Calculated properties

With BEEF-vdW, we obtain for NiIn2S4 (C2/m) a directionally averaged hole effective mass (harmonic mean) of 1.245 m₀ and a largest on-site spin moment of 1.234 Bohr magnetons.
With DFT (r2SCAN), we obtain for CsK₂LaI₆ (R3) (remark: doubtful) a directionally averaged hole effective mass (harmonic mean) of 5.120 m₀.
With DFT (PBEsol), we obtain for Ba₂GeSiN₄ (I-4) a directionally averaged hole effective mass (harmonic mean) of 1.042 m₀, a Hill-averaged shear modulus GH of 50.55 GPa, a Young's modulus E in the Hill approximation of 133.6 GPa, a stiffness matrix element C11 of 245.0 GPa and a stiffness matrix element C12 of 75.73 GPa.
Calculations on half-Heusler TiIrAs (F-43m) with DFT (PBEsol) yield a directionally averaged hole effective mass (harmonic mean) of 0.419 m₀, a Hill-averaged shear modulus GH of 66.34 GPa, a Young's modulus E in the Hill approximation of 177.9 GPa, a stiffness matrix element C11 of 251.4 GPa and a stiffness matrix element C12 of 154.1 GPa.
With mTASK, we obtain for Pb₃HgSTe₃ (R3m) a directionally averaged hole effective mass (harmonic mean) of 0.571 m₀.
Calculations on Na2Li2HfO4 (C2/m) with DFT (r2SCAN) (remark: doubtful) yield a directionally averaged hole effective mass (harmonic mean) of 1.412 m₀.
With HSE12s, we obtain for Mg₂HgSeTe₂ (Cm) (remark: doubtful) a directionally averaged hole effective mass (harmonic mean) of 0.589 m₀.
With DFT (PBEsol), we obtain for Rb₂CaPbO₄ (P2/m) a directionally averaged hole effective mass (harmonic mean) of 1.350 m₀, a Hill-averaged shear modulus GH of 40.74 GPa, a Young's modulus E in the Hill approximation of 103.2 GPa, a Γ-point frequency of the computational cell's topmost phonon branch of 447.8 cm⁻¹, a ν_VRH of 0.267 and a polycrystalline longitudinal sound velocity of 4.614 km s⁻¹.
With DFT (r2SCAN), we obtain for CaPbTe2 (P4/mmm) a directionally averaged hole effective mass (harmonic mean) of 0.143 m₀.
With SG4, we obtain for barium sulfate (I4₁/amd) (remark: doubtful) a directionally averaged hole effective mass (harmonic mean) of 5.635 m₀.
Calculations on Mg2LiTlSe4 (Cm) with DFT (r2SCAN) yield a directionally averaged hole effective mass (harmonic mean) of 0.492 m₀.
Calculations on CsCd₂GaSe₄ (I-42m) with DFT (r2SCAN) (remark: doubtful) yield a directionally averaged hole effective mass (harmonic mean) of 0.378 m₀.